Computed values

crystal, space group, system, method, cleaving energy [J/m^2]
BiSb₃Se₂Te₄, "Pm, No. 6", "2D sheet, 2 layers", PBE+D3(BJ), 0.44
CdCl₂, "P-4m2, No. 115", "2D sheet, 4 layers", PBEsol+D3(BJ), 0.38